Simulation summary

Within PBEsol+U, the As1 Fe1 Sb1(100) surface (space group Pmn2_1) (7.6 Å thick film) (remark: doubtful) is found to have a workfunction of 4.29 eV.

the ThCr2Si2-type LaIr2Si2(100) surface (6.2 Å thick film) was studied in vdW-DF-cx, where its workfunction equals 3.94 eV.

Within r²SCAN, the Mo1 Ta6(001) surface (space group C2/m) (7.2 Å thick film) is found to have a workfunction of 3.75 eV.

Within GGA-PBE, the Au1 Na2(100) surface (space group I4/mcm) (11.1 Å thick film) is found to have a workfunction of 2.51 eV.

Within r²SCAN, the Bi2 Ca1(001) surface (space group Cmcm) (4.5 Å thick film) is found to have a workfunction of 3.98 eV.

Within GGA-PBEsol, a (001) thin film of Co2 Cu1 Ni2 (thickness: approx. 12 Å, indexing: ordered cell) is found to have a workfunction of 4.58 eV.

The (10-10) surface of NiAs-type BiNi (space group P63/mmc) (10.7 Å film) was studied in PW91, where its workfunction equals 4.15 eV.

Within GGA-PBE, the ordered Si0.5Sn0.25Ge0.25(110) surface (space group P4/mmm) (10.9 Å thick film) is found to have a workfunction of 4.40 eV.

Within r2SCAN+rVV10, the (010) surface of TaWMo2Si8 (space group Cmm2) (3.9 Å film) is found to have a workfunction of 4.54 eV.

Within GGA-PBEsol, the 1H-CaAlSi(11-20) surface (space group P-6m2) (6.3 Å thick film) is found to have a workfunction of 4.06 eV.

Within GGA-PBE, the (100) surface of Nb2AsP (space group Imm2) (5.0 Å film) is found to have a workfunction of 4.54 eV.

A (100) thin film of Sb2 Th1 (~9 Å thick, outermost Sb replaced by P) was studied in r²SCAN, where its workfunction equals 4.52 eV.